Calculated properties

When the indium oxide In3O4 in Fd-3m, #227 is calculated with r2SCAN+rVV10, the formation energy from the elements is -1.70 eV atom⁻¹. When Nb2Ca2O6F in I4122, #98 is calculated with DFT-r2SCAN, the formation energy from the elements is -3.22 eV atom⁻¹. When CdZnSe2 in P-4m2 is calculated with DFT-HSE06, the formation energy from the elements is -0.80 eV atom⁻¹. When the silver selenide AgSe in Pa-3, #205 is calculated with DFT-r2SCAN, the formation energy from the elements is -0.07 eV atom⁻¹. When ThSc3Ru4 in R-3m is calculated with DFT-r2SCAN, the formation energy from the elements is -0.61 eV atom⁻¹. We ran DFT-r2SCAN on Ti2CsSbO6 in P-1, #2 and found that its formation energy from the elements is -2.66 eV atom⁻¹. When OsSi2 (Cmce) is measured, the formation enthalpy is -0.3963 eV/atom. We ran DFT-r2SCAN on the osmium silicide OsSi2 in Cmce, #64 and found that its formation energy from the elements is -0.48 eV atom⁻¹. When Mg2Ga2C5N10 in P1, #1 is calculated with r2SCANh, the formation energy from the elements is -0.32 eV atom⁻¹.